Simulation summary

(010)-oriented RuSb surface (space group Pnma, No. 62), thickness t = 7.6 Å by HSE06 -> density of states N(E) averaged over approximately EF ± 0.4 eV 0.653 states/eV per atom
Hf3Ta2NbC6 (space group P3m1, No. 156), point defect Zr_Hf (site 2 of 3), 1 out of 9 by LDA -> density of states N(E) averaged over approximately EF ± 0.4 eV 0.261 states/eV per atom
MgAuSb (space group I-4m2, No. 119), (001) biaxial strain, ε∥ = -2% by r²SCAN+D3(BJ) -> density of states N(E) averaged over approximately EF ± 0.4 eV 0.136 states/eV per atom
Zr4PN2 (space group Cmcm), neutral B interstitial, 28-atom cell by PBEsol -> density of states N(E) averaged over approximately EF ± 0.4 eV 0.429 states/eV per atom
Fr3RbAg4 (space group Pmmm, No. 47) by BEEF-vdW -> density of states N(E) averaged over approximately EF ± 0.4 eV 0.083 states/eV per atom
MnCo2InN (space group P2/m, No. 10) by HSE06 (remark: not the ground state; doubtful: the cells may be in different spin or electronic states, so their differences needn't come from the stated change) -> density of states N(E) averaged over approximately EF ± 0.4 eV 0.193 states/eV per atom, spin polarization near the Fermi level 2.54 %
Ir7In (space group Fm-3m), neutral B interstitial, 32-atom cell by optB88-vdW -> density of states N(E) averaged over approximately EF ± 0.4 eV 0.805 states/eV per atom
Ta3Nb4C2N5 (space group P3m1, No. 156), point defect Si_C (site 1 of 2), 25% Si doping by mBEEF -> density of states N(E) averaged over approximately EF ± 0.4 eV 0.365 states/eV per atom
pentavanadium octasulfide (V5S8) (space group C2/m, No. 12), point defect Ag_V (site 3 of 3), 1 out of 10 by PBEsol (remark: doubtful: the cells may be in different spin or electronic states, so their differences needn't come from the stated change) -> density of states N(E) averaged over approximately EF ± 0.4 eV 0.662 states/eV per atom
chromium gallium carbide MAX phase (space group P6_3/mmc, No. 194), point defect Ge_C, 1 out of 8 by r2SCAN -> density of states N(E) averaged over approximately EF ± 0.4 eV 0.565 states/eV per atom, spin polarization near the Fermi level 27.59 %, total spin magnetic moment of the cell 27.88 Bohr magnetons, maximum site-projected spin moment 2.305 Bohr magnetons
Hf4NbC2N3 (space group Cm, No. 8), point defect Si_C (site 1 of 2), 1 out of 6 by r2SCAN -> density of states N(E) averaged over approximately EF ± 0.4 eV 0.275 states/eV per atom
Sc7P3 (space group P6_3mc, No. 186), point defect W_Sc (site 1 of 3), 1 out of 28 by WC -> density of states N(E) averaged over approximately EF ± 0.4 eV 0.957 states/eV per atom
Hf2Ni9As (space group P4/mmm, No. 123), point defect P_As, 1 out of 4 by r2SCAN -> density of states N(E) averaged over approximately EF ± 0.4 eV 0.440 states/eV per atom
Nb (space group P63/mmc), Ta substituting for Nb (16-fold site), 1 in 36 by r2SCAN -> density of states N(E) averaged over approximately EF ± 0.4 eV 0.799 states/eV per atom
Fe6CSi2 (space group P-62m) by HSE12s -> density of states N(E) averaged over approximately EF ± 0.4 eV 0.320 states/eV per atom, spin polarization near the Fermi level -25.18 %, maximum site-projected spin moment 3.433 Bohr magnetons
ScHfRuNi (space group F-43m, No. 216) by r2SCAN -> density of states N(E) averaged over approximately EF ± 0.4 eV 0.619 states/eV per atom